Calculated properties

formula	system	functional	remark	ΔE_mix vs. isostructural 2D InSbSeTe2 and 2D InSbSTe2 [meV/atom]
In3Sb3SeS2Te6	nanosheet	PBEsol+D3	doubtful: it includes the strain energy of another functional's geometry	-0.484